First-principles data

We ran r2SCAN on an In1 N2 Zr3(10-11) slab (No. 194) and found that its surface energy is 1.66 J/m².

We ran r2SCAN on a Ge1 Ti1 Y1(001) slab (No. 129) and found that its surface energy is 0.81 J/m².

We ran r2SCAN on a Cu3 Ga5 S6 Sb2(110) slab (No. 217) and found that its surface energy is 0.45 J/m².

When an Ag1 O3 Sb1(001) slab (No. 12) is calculated with r2SCAN, the surface energy is 0.37 J/m².

We ran r2SCAN on an Al3 Ge2 Li1 Na6 O12(10-3) slab (No. 7) and found that its surface energy is 1.03 J/m².

When the (20-1) surface of Y2ThNi2 (C2/m) is calculated with r2SCAN, the surface energy is 1.13 J/m².

We ran r2SCAN+rVV10 on a Cu1 Lu2 Na1 Se4(10-17) slab (No. 160) and found that its surface energy is 0.60 J/m².

We ran r2SCAN on a Hf1 I18 Mg3 Sn4(2-1-16) slab (No. 143) and found that its surface energy is 0.10 J/m².

We ran r2SCAN on an Au2 Mn2 O1 S3(11-23) slab (No. 156) and found that its surface energy is 0.63 J/m².

We ran r2SCAN+rVV10 on the (101) surface of needle-like SrHfSe3 (Pnma) and found that its surface energy is 0.73 J/m².

When an Al4 Ge1 Pd3(10-14) slab (No. 160) is calculated with r2SCAN, the surface energy is 1.24 J/m².

When an ordered Ba1.5Sr0.5CaMoO6(100) slab (No. 115) is calculated with r2SCAN, the surface energy is 1.05 J/m².

When an ordered ReGa0.5Al0.5Si(102) slab (No. 99) is calculated with r2SCAN (remark: may be polar), the surface energy is 2.43 J/m².

When the (20-21) surface of Hf3SiC2 (P63/mmc) is calculated with r2SCAN, the surface energy is 2.21 J/m².

When an Ir2 Os1(102) slab (No. 139) is calculated with r2SCAN+rVV10, the surface energy is 3.45 J/m².

We ran r2SCAN on a Hf3 Mg3 N5 O3 Sc2(111) slab (No. 123) and found that its surface energy is 1.61 J/m².

We ran r2SCAN on an Ir1 Pd3 Te4(01-11) slab (No. 164) and found that its surface energy is 0.54 J/m².

When a Mg8 Mo1 Sb15 Sn7 Te1(01-1) slab (No. 1) is calculated with r2SCAN, the surface energy is 0.46 J/m².

When a Ca1 O1(001) slab (No. 63) is calculated with r2SCAN, the surface energy is 0.79 J/m². When Ca1 O1 (Fm-3m) is measured, the mean surface energy is 1.31 J/m² (heat of solution).

We ran r2SCAN+rVV10 on the (331) surface of RhPdZnIn (F-43m) and found that its surface energy is 1.67 J/m².

We ran r2SCAN+rVV10 on a Br2 Cl4 K2 Pb1 Sn1(012) slab (No. 14) and found that its surface energy is 0.25 J/m².

When the (111) surface of Y3As2O (P4/nmm) is calculated with r2SCAN, the surface energy is 0.90 J/m².

We ran r2SCAN on a B8 Ba24 O24 P7 Rh1(11-22) slab (No. 164) and found that its surface energy is 0.65 J/m².

We ran r2SCAN on a Ga2 Ir1 Pd1(110) slab (No. 225) and found that its surface energy is 0.89 J/m².